DFT results

Compound	Symmetry	Case	Method	Remark	Substitutional energy [eV]
WMo2Al8	C2/m	Hg substituting for Al (next to 8 Al, 3 Mo and 1 W), 1 in 24	DFT-PBEsol	-	1.60
Ag<sub>3</sub>AsS<sub>4</sub>	Pmn2<sub>1</sub>, no. 31	Br atom occupying a S lattice site (site 1 of 3), substituted fraction x = 1/16	DFT (LDA)	doubtful: it includes the strain energy of another functional's geometry	-0.19
Fe<sub>13</sub>Ge<sub>3</sub> (iron germanide)	Pm-3m, no. 221	Al atom occupying a Ge lattice site, substituted fraction x = 1/6	PET-OMat-S (machine-learned potential)	-	-0.43
Ta2N	P-31m	B substituting for N (site 2 of 2), 1 in 9	PET-OMAD-S (machine-learned potential)	-	1.71
CaGeTe2	R-3m	As substituting for Te, 1 in 14	DFT-PBEsol	-	1.25
Sc3RhPt3	R-3	Pd substituting for Rh (14-fold site), 1 in 4	PET-OMat-S (machine-learned potential)	-	-0.33
Ba<sub>4</sub>Sn<sub>3</sub>O<sub>10</sub> (barium tin oxide)	I4/mmm, no. 139	Ta atom occupying a Sn lattice site (site 2 of 2), substituted fraction x = 1/6	DFT-PBEsol	-	-3.79
A15 V<sub>3</sub>Ge	-	Rh atom occupying a vanadium lattice site, substituted fraction x = 1/24	DFT-PBEsol	-	-1.10
CrSbSe<sub>3</sub>	Pnma, no. 62	Sn atom occupying a Sb lattice site, substituted fraction x = 1/8	r²SCAN+rVV10	-	0.00
α-UH2O4	-	Np_U, 1 in every 8 substituted	MACE-MPA-0+D3(BJ) (machine-learned potential)	-	1.36
InGaP<sub>2</sub> (indium gallium phosphide)	P-4m2, no. 115	Al atom occupying a Ga lattice site (site 3 of 3), substituted fraction x = 1/8	MACE-MPA-0 (machine-learned potential)	-	-0.40
Ti<sub>5</sub>Al<sub>2</sub>C<sub>3</sub> (titanium aluminum carbide)	R-3m, no. 166	Pd atom occupying an Al lattice site, substituted fraction x = 1/8	hybrid DFT (HSE06)	-	0.38
LaRh<sub>6</sub>Si<sub>4</sub> (lanthanum rhodium silicide)	P-6m2, no. 187	As atom occupying a Si lattice site (8-fold site), substituted fraction x = 1/12	DFT-PBEsol	-	0.61
Ga<sub>5</sub>Al<sub>3</sub>Sb<sub>8</sub> (gallium aluminum antimonide)	Cm, no. 8	Si atom occupying an Al lattice site (site 2 of 3), substituted fraction x = 1/6	MACE-MPA-0+D3(BJ) (machine-learned potential)	-	0.86
CdHgS<sub>2</sub> (cadmium mercury sulfide)	Pmc2<sub>1</sub>, no. 26	Te atom occupying a S lattice site (site 2 of 2), substituted fraction x = 1/16	AM05	doubtful: it includes the strain energy of another functional's geometry	0.56
sinoite (Si<sub>2</sub>N<sub>2</sub>O)	-	Se atom occupying an O lattice site, substituted fraction x = 1/12	DFT (LDA)	doubtful: it includes the strain energy of another functional's geometry	5.14
La-Ir-Cu compound La<sub>2</sub>Ir<sub>2</sub>Cu	C2/m, no. 12	Hf atom occupying a La lattice site, substituted fraction x = 1/12	r²SCAN+SOC	doubtful: it includes the strain energy of another functional's geometry	0.38
FeSi2	P4/mmm	Ag substituting for Si, 1 in 16	hybrid DFT (HSE06)	-	1.71
RhGeTe	Pbca	Bi substituting for Te, 1 in 8	PET-OMAD-S (machine-learned potential)	-	0.76
SnPSe<sub>3</sub>	P2<sub>1</sub>/c, no. 14	Ga atom occupying a Sn lattice site, substituted fraction x = 1/8	DFT-PBEsol	-	0.88
CaV<sub>2</sub>O<sub>5</sub> (calcium vanadium oxide)	Pmmn, no. 59	Ir atom occupying a vanadium lattice site, substituted fraction x = 1/8	DFT (LDA)	doubtful: it includes the strain energy of another functional's geometry	6.44
Sc-Mn-Al compound Sc<sub>2</sub>Mn<sub>3</sub>Al	R-3m, no. 166	Mg atom occupying a Sc lattice site, substituted fraction x = 1/8	DFT (r2SCAN)	-	0.95
MgAg2SnS4	P-42m	Pb substituting for Ag, 1 in 8	DFT (r2SCAN)	-	0.65
Mg-Sc-Ni-Cu compound MgScNiCu	F-43m, no. 216	Zr atom occupying a Sc lattice site, substituted fraction x = 1/8	DFT-PBEsol	-	0.05
SnGe<sub>11</sub> (tin germanide)	P31m, no. 157	Sb atom occupying a Ge lattice site (site 3 of 5), substituted fraction x = 1/66	hybrid DFT (HSE06)	doubtful	0.60
HfSiO<sub>4</sub>	I4<sub>1</sub>/amd, no. 141	K atom occupying a Hf lattice site, substituted fraction x = 1/8	DFT (LDA)	doubtful: it includes the strain energy of another functional's geometry	14.68
La<sub>2</sub>MoO<sub>6</sub> (lanthanum molybdenum oxide)	P2<sub>1</sub>/c, no. 14	Nb atom occupying a Mo lattice site, substituted fraction x = 1/4	r²SCAN-L	doubtful: it includes the strain energy of another functional's geometry	-0.43
Ga<sub>3</sub>Al<sub>5</sub>P<sub>5</sub>Sb<sub>3</sub>	Pmm2, no. 25	Si atom occupying an Al lattice site (site 2 of 5), substituted fraction x = 1/10	DFT (LDA)	doubtful: it includes the strain energy of another functional's geometry	1.31
LaTaO4	Cmc21	Cd substituting for Ta, 1 in 4	DFT-PBEsol	-	11.94
UOS	P4/nmm, no. 129	Br atom occupying a S lattice site, substituted fraction x = 1/8	DFT-PBEsol	-	0.70
sillimanite (Al<sub>2</sub>SiO<sub>5</sub>)	-	Mn atom occupying an Al lattice site (6-fold site), substituted fraction x = 1/8	DFT-PBEsol	-	4.01
G-phase MnAl<sub>12</sub>	-	Ag atom occupying a Mn lattice site, substituted fraction x = 1/4	SevenNet-l3i5 (machine-learned potential)	-	2.05